Computed values

[r2SCAN+rVV10] (10-10) α-quartz SiO2 bearing 7.6 vicinal OH groups per nm², etch step (*O)3SiF + HF(g) → (*O)2SiF2 + *OH (HF breaking the Si-O back bond), 1.31 nm² supercell (remark: this method missed its lab check on barriers; a lower path may exist): intrinsic activation barrier (referenced to the adsorbed reactants) = 1.78 eV, TS energy relative to isolated reactants = 1.02 eV, energy barrier for the reverse reaction = 1.49 eV